CaCu2O4 (I41/a); r2SCAN; electronic dielectric permittivity ε_el (r2SCAN meta-GGA): 8.11
Au1 Ge1 Se1 (Pbcn, orthorhombic); r²SCAN+D4; density ρ: 8.31 g/cm^3; decomposition energy ΔE_d (compound minus competing phases): -38 meV atom⁻¹
C3 Hf2 Ta2 (R3̄m, rhombohedral); r2SCAN; theoretical bandgap energy: 0.00 eV
Fe6 Sn6 Zr1 (P6/mmm, hexagonal); r2SCAN; density ρ: 8.50 g/cm^3; decomposition energy ΔE_d (compound minus competing phases): 59 meV atom⁻¹; cohesion energy: 4.14 eV per atom; electronic DOS g(E_F): 0.23 per eV per atom
SrAu2Sn2 (P4/nmm); r2SCAN; total magnetic moment per atom: 0.00 μB per atom
Li3BaAg (P21/m); r²SCAN+rVV10 (remark: the magnetic order is undecided); total magnetic moment per atom: 0.09 μB per atom
In1 Ir2 O6 (P2₁/m, monoclinic), iron at an interstitial site; r2SCAN; relaxation volume of one Fe interstitial: 9.5 Å^3; change in total cell magnetisation on addition of one iron atom: 5.58 μ_B
CaZn2Al2 (I4/mmm), (213) surface; r2SCAN; vacuum work function: 3.62 eV
h-boron nitride (P6₃/mmc, hexagonal), iron substitutional on boron; the study of a defect in DD-RSH-CAM (in r²SCAN+rVV10's lattice); E_C − E_D (DD-RSH-CAM): 6.32 eV; defect acceptor ionization energy E_A − E_V from DD-RSH-CAM: 4.53 eV; min(E_T − E_V, E_C − E_T) for the deepest defect level in DD-RSH-CAM: 2.21 eV
Pt2 Rh5 (I4/mmm, tetragonal), (107) face; r2SCAN; γ_surf: 2.07 J m-2
In2 Tm13 (P1̄, triclinic), (221) face; r2SCAN; vacuum work function: 3.56 eV
Rh7 Te10 (P1̄, triclinic); r2SCAN; bulk modulus B_0: 79 GPa
beta-cadmium diphosphide, indium substitutional on phosphorus; the study of a defect (r²SCAN, along one configuration coordinate); defect emission linewidth (FWHM) at T = 300 K: 0.21 eV; Huang-Rhys factor of the defect: 7.7
CaCu6O8 (Fm-3m), interstitial Li; r2SCAN; binding energy of a single interstitial Li atom: 2.25 eV; voltage for inserting one lithium atom: 2.25 V; relaxation volume of one Li interstitial: 12.7 Å^3; change in total cell magnetisation on addition of one lithium atom: 1.03 μ_B
N4 Ni1 Ti6 (Cmcm, orthorhombic), (130) face; the study of a molecule's splitting in DFT (r²SCAN, on a path from the gas that only a learned potential relaxed) (remark: on (130)); energy barrier for dissociating gaseous H₂O on the surface (r²SCAN): 0.00 eV
Ni2InO4 (Fd-3m), (331) surface; r2SCAN; γ_surf: 1.40 J m-2
C1 O2 Sc3 (C2/m, monoclinic); RPBE; E_ads(N) from RPBE: -0.54 eV
zinc-blende InAs (F-43m), start: HSE06; G₀W₀@HSE06; smallest direct quasiparticle gap from G0W0 on top of HSE06: 0.52 eV; G0W0 offset of the lowest direct gap above the band gap (HSE06 starting point): 0.00 eV [measured: band gap 0.35 eV (zincblende, 300 K)]
I2 Se2 V1 (C2/m, monoclinic), (001) face; r²SCAN+rVV10; ionization potential (IP): 5.68 eV
La1 Zn5 (P6/mmm, hexagonal); RPBE (remark: −1.68 eV and −1.90 eV on other faces); E_ads(Cl) from RPBE: -2.51 eV
B15 Cu16 Pb1 Se32 (I4̄, tetragonal); r2SCAN (remark: the magnetic order is undecided); total magnetic moment per atom: 0.01 μB per atom
rock-salt NbC (Fm-3m), (100) surface; r²SCAN+rVV10; vacuum work function: 3.73 eV [measured: NbC (Fm-3m): work function 3.8 eV]
Al6 Pd5 (P3̄m1, trigonal); r2SCAN; modulus of elasticity in shear: 58 GPa; Young's modulus E: 153 GPa
I8 Mg3 Na2 (R3̄m, rhombohedral); r²SCAN+rVV10; heat of formation: -1.26 eV per atom
Mo4 Ta3 Ti2 (I4/mmm, tetragonal); LDA; total magnetic moment per atom: 0.00 μB per atom
Mo1 Ta7 (Cmmm, orthorhombic); r2SCAN; mean atomic volume: 17.7 Å³/atom
N64 Ta63 Y1 (Fm3̄m, cubic); PBEsol; heat of formation: -1.06 eV per atom
Nd2Ni12P7 (P-6), (10-10) surface, no spin; r2SCAN; γ_surf: 1.28 J m-2
As16 Cu1 Mg7 Zn16 (C2/m, monoclinic); B3LYP; mean atomic volume: 20.0 Å³/atom
Se4 Ta2 Ti1 (C2/m, monoclinic); r²SCAN+rVV10; bulk modulus B_0: 99 GPa
Cs1 La1 Te3 Zn1 (Cmcm, orthorhombic), (010) face; r²SCAN+rVV10; electron affinity (semilocal DFT): 1.45 eV; semilocal IP: 3.27 eV
Ge1 Ti1 (Pnma, orthorhombic), antimony dissolved at low concentration; r2SCAN; antimony heat of solution: 1.25 eV; heat of solution of antimony at its solubility limit: 1.25 eV; V(cell with one Sb solute) − V(pristine cell): 9.0 Å^3; ΔH_sol(saturation) − ΔH_sol(elemental reference): 0.00 eV